Computed values

DFT-r2SCAN predicts that a Zn atom (neighbours O at 1.82, 1.97 and 1.99 Å; nearest metal Zn at 2.78 Å; 2.02 Å from the defect) at an O vacancy (charge +1; the missing O was bonded to 1 Ga and 2 Zn; nearest metals Ga at 1.8 Å, Zn at 2.0 Å, Zn at 2.3 Å, Ga at 3.2 Å and Ga at 3.5 Å) in amorphous In-Ga-Zn oxide (In:Ga:Zn = 1:4:1) (remark: a learned potential made the glass; this form is never the stable one in HSE06) has a local s spin magnetization inside the PAW sphere of 0.013 electrons, a p-projected spin density integrated over the atomic PAW sphere of 0.017 electrons and a d-orbital spin population in the atom's PAW sphere of 0.014 electrons.
B2GP-PLYP-D3(BJ)//ωB97X-D3(BJ) predicts that the gas-phase dissociative ionization e⁻ + CuCl(SMe2) → Cu(SMe2)⁺ + Cl + 2 e⁻ (remark: not checked against measurements) has a minimum energy thermochemically required for the reaction at 0 K of 10.59 eV.
r²SCAN+rVV10 on rescaled r²SCAN geometries gives the V_Ta–F complex in tantalum nitride [#187] (remark: not checked against measurements) a log10 of the vacancy-to-host-atom ratio at which half of the fluorine is trapped at 100 °C of -48.4, a log10 of the vacancy-to-host-atom ratio at which half of the fluorine is trapped at 400 °C of -27.3 and a log10 of the vacancy-to-host-atom ratio at which half of the fluorine is trapped at 800 °C of -17.5.
PBE0-D3(BJ)//ωB97X-D3(BJ) gives the gas-phase dissociative ionization e⁻ + 4-FC6H4NH2 → C6H6N (SMILES Nc1cc[c]cc1) + F⁺ + 2 e⁻ (parent molecule: 4-fluoroaniline) a minimum energy thermochemically required for the reaction at 0 K of 22.79 eV.
PBEsol on r²SCAN geometries gives Co_{i} diffusion in titanium [#194] (remark: not checked against measurements; a lower path may be missing) a formation energy of the highest transition state for Co migration, referenced to bulk Co of 1.03 eV.
r²SCAN on r²SCAN+rVV10 geometries predicts that a surface O atom (bonded to 3 Hf, and to Hf of the adsorbate; 0.4 Å below the adsorbate-free surface's top heavy atom) beside intact adsorbed Hf(NMe2)4 on bare monoclinic HfO2(-111) (coverage 0.76 per nm²) has a ground-state Bader charge of O of -1.38 e and a Bader charge on core-ionised O, counting the hole's positive charge of -0.84 e.
DFT-HSE06 gives interstitial O near the interface of amorphous SiO2 on amorphous InGaZnO4 (3.0 Å into the amorphous InGaZnO4 from interface 2, bonded to 1 In + 1 O at charge +1, bonded to 3 In at charge -2) (remark: one site in one model; the glass itself may hold the carrier; includes a wider rearrangement of the stack; not converged with the cell's size; its depth differs with its charge; this method missed its lab check) an Et − Ev (0/-2), a-InGaZnO4 of 2.33 eV, a CTL (0/-2) depth below the a-InGaZnO4 CBM of 0.30 eV, an Et − Ev (0/-2), a-SiO2 of 3.49 eV and a CTL (0/-2) depth below the a-SiO2 CBM of 3.98 eV.
transition-state theory on r²SCAN+rVV10 predicts that the reaction O-[C4H12NSi]* + Hf(NO3)4 → O-Hf(NO3)3* + [C4H12NSi]NO3 at a full inhibitor layer of bis(dimethylamino)dimethylsilane (bound by SiMe2(NMe2)2 + H* → SiC4H12N* + C2H7N; 2.1 per nm²) on OH-terminated amorphous SiO2 (4.1 OH nm⁻²) (1.45 nm² cell, gas at 10 Pa) (remark: not checked against measurements; one patch of a glass that a learned potential made; the slab has a lower form; with estimated vibrations) has a log10 of the first-order pre-exponential factor for reaction of the adsorbed species in s⁻¹ at 250 °C of 11.5 and a decadic logarithm of the rate coefficient in s⁻¹ for reaction out of the adsorbed state at 250 °C of -10.2.
r²SCAN + defect scattering theory predicts that a Re_{Si} center in titanium disilicide [#70] (with a the shortest axis and c the longest) (remark: not checked against measurements) has a direction-averaged residual resistivity per atomic percent in the dilute limit of 27.7 μΩ cm per at.%, an a-axis residual resistivity per atomic percent in the dilute limit of 27.2 μΩ cm per at.%, a specific residual resistivity along the b axis (dilute limit) of 25.0 μΩ cm per at.% and a Δρ0,c per at.% in the dilute limit of 30.7 μΩ cm per at.%.
DFT-HSE06 predicts that a Mo_{Si} center in diamond cubic silicon (in its lowest form at each charge) has an Ω_rel at q = 0 of 6.1 Å3, a formation energy sensitivity to equibiaxial tensile strain in the (001) plane for the defect with charge 0, ∂E_form/∂ε of -47 meV/% and a ∂E_form/∂ε for [110] uniaxial loading with free lateral relaxation, tensile strain positive, charge 0 of -22 meV/%.
HSE06-D3(BJ)//r²SCAN+rVV10 gives an inhibitor layer of ethanol (bound by EtOH + OH* → C2H5O* + H2O) on Cu2O(100) with 5.6 bridging OH/nm² (model of native copper oxide) (1.43 nm² cell) (remark: r2SCAN+rVV10 missed its lab check on layers' densities and losses) a differential adsorption reaction energy per molecule, 4.2 → 4.9 molecules/nm² (negative = exothermic) of -0.15 eV and a differential adsorption reaction energy per molecule, 4.9 → 5.6 molecules/nm² (negative = exothermic) of -0.17 eV.
DFT-r2SCAN predicts that one Cl atom replacing one O atom in a-InGaZnO4 at a reduced density of 5.53 g/cm³ (charge -1, as a chloride ion, with two electrons trapped near it, with Cl bonded to In at 2.53 Å) (remark: a learned potential made the glass; in a larger cell the conduction band may take its electrons; the ion has left its site, so it's more like an interstitial near a neutral vacancy) has a highest harmonic vibrational frequency of the defect atoms (host fixed) of 226 cm-1 and a QTAIM charge of that Cl atom of -0.70 e.